Q: What does DD-PBE0 on HSE06 geometries give for the O_N–F_i center in wurtzite gallium nitride (charge +1, spin 1/2, about C1 symmetry, nucleus: Ga with 4 N at 1.94 Å, 1.94 Å from the atom with the most spin) (remark: this charge is never the stable one)?
A: The ⁶⁹Ga quadrupolar coupling constant C_Q is 15.2 MHz and the local spin population from Voronoi analysis is -0.006 electrons.

Task: estimate the PBEsol on HSE06 geometries result for the Si_Ga–V_Ga center in monoclinic gallium oxide (charge -1, spin 1/2, on the Ga site with 4 O at a mean 1.84 Å and the Ga site with 4 O at a mean 1.84 Å, about Cs symmetry, nucleus: Ga with 6 O at 1.91 to 2.12 Å, 2.01 Å from the atom with the most spin) (remark: this charge is never the stable one).
Answer: ⁶⁹Ga quadrupolar coupling constant C_Q 13.1 MHz and local spin population from Voronoi analysis -0.005 electrons

Q: What does PBEsol on HSE06 geometries give for the Si_Ga–F_i center in InGaZnO4 (IGZO) (P2/m) (Ga and Zn ordered in rows, charge +1, spin 1/2, about C1 symmetry, nucleus: Ga with 4 O at 1.82 to 1.86 Å, 1.82 Å from the atom with the most spin) (remark: a lower, rearranged state exists)?
A: The ⁶⁹Ga quadrupolar coupling constant C_Q is -16.1 MHz and the local spin population from Voronoi analysis is -0.005 electrons.